DFT results

r2SCAN+rVV10 gives H₁₂O₂₀K₃NaS₄ (Pc, monoclinic) a volume of 11.3 Å³ per atom. r2SCAN gives Ra₃SiO₅ (I4/mcm, tetragonal) a volume of 18.1 Å³ per atom.